DFT results

When a Ga dangling bond (backed by three N) with added F near the interface of SiO2 on GaN(1-100) (0.7 Å into the GaN from interface 2) is calculated with HSE06 (remark: one site in one model; the site was built around H, so may be tight; a lower structure may be missing; not checked against measurements), the energy gained by binding F, relative to interstitial F 5.2 Å into GaN, for EF at the GaN valence-band edge is 3.36 eV, the energy to release F into an interstitial site 5.2 Å into GaN, Fermi level mid-gap in GaN is 3.36 eV and the ΔEb (positive if bound) with respect to F_i 5.2 Å deep in the GaN, EF = E_CBM(GaN) is 3.06 eV.